DFT-r2SCAN predicts that Pd2AuPb(111) surface [P4/mmm] has an E_surf of 0.7 J m-2.
r2SCAN+rVV10 predicts that VGaAl2(112) surface [I4/mmm] has an E_surf of 1.5 J m-2.
DFT-r2SCAN gives the (100) surface of Mo2P [Pnma] an E_surf of 2.2 J m-2.
DFT-r2SCAN gives CaSi4O9(100) surface [C2] an E_surf of 1.3 J m-2.
r2SCAN+rVV10 gives the (102) surface of Cs2Cu2MgI6 [P21/m] an E_surf of 0.2 J m-2.
DFT-r2SCAN gives the (114) surface of Co5SiB2 [I4/mcm] an E_surf of 2.4 J m-2.
DFT-r2SCAN gives Sc4P3(100) surface [I-43d] an E_surf of 1.3 J m-2.
DFT-r2SCAN predicts that the (110) facet of Ga2S3 (gallium(III) sulfide) [C2221] has an E_surf of 0.4 J m-2.
r2SCAN+rVV10 predicts that the (310) surface of NiFeTh3N5 [C2/m] has an E_surf of 1.9 J m-2.
DFT-r2SCAN predicts that the (10-11) facet of BN (boron nitride) [R3m] (remark: may be polar) has an E_surf of 2.9 J m-2.
DFT-r2SCAN predicts that the (221) surface of NdB3C3 [Pm-3n] (remark: may be polar) has an E_surf of 1.0 J m-2.
DFT-r2SCAN gives NaScSi2O6 pyroxene(22-1) surface an E_surf of 1.2 J m-2.
r2SCAN+rVV10 predicts that the (0001) surface of CaPTe3 [R-3] has an E_surf of 0.1 J m-2.
optB86b-vdW predicts that the (0001) surface of TaMoTe2S2 [R-3m] has an E_surf of 0.2 J m-2.
DFT-r2SCAN predicts that CoCu3Be8(0001) surface [R3m] has an E_surf of 2.3 J m-2.
DFT-r2SCAN predicts that Ba2SrMgTa2O9(10-10) surface [P63/mmc] has an E_surf of 1.2 J m-2.